Within r2SCAN, hcp rhenium (#194) is found to have a density of 21.04 g/cm³, a cohesive energy of 7.54 eV/atom and a states at Fermi level of 0.713 per eV per atom. As measured, it has a density of 21.02 g/cm³ (hcp, 293 K) and a cohesive energy of 791 kJ/mol (enthalpy of atomization).
CsZr3F13 (R-3m) was studied in r2SCAN+rVV10, where its density equals 4.34 g/cm³, its energy above competing phases equals 37 meV/atom and its cohesive energy equals 5.75 eV/atom.
tetragonal Mn2S5Sc2 (#82) was studied in r2SCAN+rVV10, where its density equals 3.18 g/cm³ and its cohesive energy equals 5.13 eV/atom.
Within r2SCAN+rVV10, orthorhombic AuCuGeSe3 (#23) is found to have a density of 6.95 g/cm³, an energy above competing phases of 78 meV/atom, a cohesive energy of 3.52 eV/atom and a states at Fermi level of 0.05 per eV per atom.
monoclinic LaSb3TeTh2 (#9) was studied in r2SCAN+rVV10, where its density equals 8.47 g/cm³, its energy above competing phases equals 34 meV/atom and its cohesive energy equals 5.25 eV/atom.
tetragonal GaN5SiTi2 (#129) was studied in r2SCAN, where its density equals 4.61 g/cm³, its energy above competing phases equals 369 meV/atom and its cohesive energy equals 5.53 eV/atom.
Within r2SCAN, HfZr2C (Cm) is found to have a density of 8.41 g/cm³, an energy above competing phases of 18 meV/atom, a cohesive energy of 6.90 eV/atom and a states at Fermi level of 0.45 per eV per atom.
Within r2SCAN+rVV10, Nb9VO25 (P-1) is found to have a density of 5.21 g/cm³, an energy above competing phases of 12 meV/atom and a cohesive energy of 6.77 eV/atom.
Within r2SCAN, cubic Cr4NiTe8Zn (#216) is found to have a density of 6.31 g/cm³, an energy above competing phases of 21 meV/atom, a cohesive energy of 3.15 eV/atom and a states at Fermi level of 0.44 per eV per atom.
Within r2SCAN, alpha-bismuth trioxide (#14) is found to have a density of 9.27 g/cm³, an energy above competing phases of -44 meV/atom and a cohesive energy of 3.87 eV/atom. Experiment gives it a density of 9.33 g/cm³ (296.45 K) and a cohesive energy of 3.61 eV per atom (heats of formation).
Within r2SCAN, trigonal C2Fe2Nb (#164) is found to have a density of 7.51 g/cm³, an energy above competing phases of 208 meV/atom, a cohesive energy of 6.25 eV/atom and a states at Fermi level of 0.50 per eV per atom.
Within r2SCAN+rVV10, triclinic CoGaTe5Y (#2) is found to have a density of 5.98 g/cm³, an energy above competing phases of 61 meV/atom, a cohesive energy of 3.77 eV/atom and a states at Fermi level of 0.23 per eV per atom.
Ba2FeCrO5 (Pmma) was studied in r2SCAN+U, where its density equals 5.48 g/cm³ and its energy above competing phases equals 19 meV/atom.
orthorhombic GaSiTi2 (#26) was studied in r2SCAN, where its density equals 5.17 g/cm³, its energy above competing phases equals 48 meV/atom, its cohesive energy equals 4.86 eV/atom and its states at Fermi level equals 0.59 per eV per atom.
trigonal GaLaMg2MnP4 (#143) was studied in r2SCAN+rVV10, where its density equals 3.59 g/cm³, its energy above competing phases equals 116 meV/atom and its cohesive energy equals 3.98 eV/atom.
tetragonal Fe8NbYZr2 (#115) was studied in r2SCAN+rVV10, where its density equals 7.57 g/cm³, its energy above competing phases equals 35 meV/atom, its cohesive energy equals 5.29 eV/atom and its states at Fermi level equals 0.66 per eV per atom.